First-principles data

| Formula | Symmetry | Case | Theory | Result |
|---|---|---|---|---|
| TiAlTa2C4 | P2/m | neutral Ti-on-Al antisite, 32-atom cell | r2SCAN meta-GGA | mean outward shift of the defect site's first shell of neighbours 0.011 Å; largest shift of a host atom 0.022 Å |
| K2AgAuS2 | C2/m | - | PET-OMat-S+D3(BJ) (machine-learned potential) | formation energy -0.8 eV/atom |
| Ca4 N1 Pd2 | #139 | neutral N vacancy, 35-atom cell, from the pure elements | MACE-MPA-0 (machine-learned potential) | formation energy 1.3 eV |
| Ag1 Mn1 Se2 | #164 | - | r2SCAN+rVV10 | density of states within about 0.2 eV of the Fermi level 0.353 states/eV per atom; mean Fermi velocity 4.082 10⁵ m/s; spin polarisation near the Fermi level 99.24 %; largest spin moment on one atom 4.147 μB |